According to rev-vdW-DF2//r2SCAN+rVV10, the reaction Ge2H6(g) + H* → GeH3* + GeH4(g) (exchange with a surface group; the molecule's Ge atom gives one of its own H atoms to the leaving group, and takes the surface's) at a surface Si atom that is rebonded to a step on H-covered Si(001)-2×1 with rebonded SB steps (4.73 nm² cell) (remark: not checked against measurements) has an adsorption energy before reaction (negative if bound) of -0.36 eV, a reaction energy (from the separated reactants to the separated products) of -0.16 eV, a reaction energy (from the separated reactants to the adsorbed products, before desorption) of -0.38 eV and a desorption energy of the gaseous product of 0.22 eV.